Simulation summary

crystal  symmetry  experiment  method  remark  result
Sc2ReIn  P4/mmm  -  r2SCAN  -  density 8.26 g/cm³; energy above competing phases 130 meV/atom; states at Fermi level 0.72 per eV per atom
NaMgF3  P4/mbm  -  r2SCAN  without LO-TO splitting  top optical phonon 548 cm⁻¹
MgPt(BO3)2  R-3  -  HSE06  -  calculated least direct gap 4.24 eV
monoclinic TbO(OH)  -  -  r2SCAN+rVV10, at 0 K, by one route  -  spontaneous polarisation 0.0 μC/cm²
IrAl2  Cmcm  -  a learned potential, on a structure that the potential relaxed and DFT didn't  -  volume by a learned potential, on a structure that it relaxed and DFT didn't 14.88 Å³ per atom; formation energy by a learned potential, on a structure that it relaxed and DFT didn't -0.661 eV per atom; energy above rivals by a learned potential, on a structure that it relaxed and DFT didn't 182 meV per atom
Sr2GaSbO6  I4/m  -  HSE06  -  volume 12.2 Å³ per atom
Pd3AuH  Pm-3m  -  PBE  -  net moment 0.00 μB per atom
wurtzite LiF  -  LiF (Fm-3m): band gap 13.7 eV (single crystal, optical absorption)  PBEsol  -  calculated band gap 7.60 eV
Sc2OS  P63/mmc  -  r2SCAN  -  volume 14.2 Å³ per atom
Hg2GeSe4  I-4  -  r2SCAN  -  energy of formation -0.29 eV per atom
SrMgSn2O6  R3  -  r2SCAN  -  hole mass in the heaviest direction 9.27 mₑ; holes' distance to the next band at their edge 0.29 eV; electrons' least distance to the next band, among the states near their edge 3.54 eV; holes' least distance to the next band, among the states near their edge 0.06 eV
Tl3TaS4  I-43m  -  r2SCAN, averaged at 300 K  -  mean hole mass 1.19 mₑ
Li2ZrTe3  C2/m  -  r2SCAN  -  static permittivity 35.0
KZnAs  P63/mmc  -  r2SCAN  -  electron mass in the lightest direction 0.071 mₑ; electron mass in the heaviest direction 0.361 mₑ; density-of-states mass of the electrons 0.115 mₑ; electrons' distance to the next band at their edge 0.57 eV; hole mass in the lightest direction 0.274 mₑ; hole mass in the heaviest direction 5.94 mₑ
ThRu2B2C  I4/mmm  -  r2SCAN  -  energy of formation -0.43 eV per atom
K5AuP2  P63/mmc  -  r2SCAN+rVV10  -  lowest optical vibration at Γ -8 cm⁻¹; highest vibration at Γ, with the longitudinal shift 326 cm⁻¹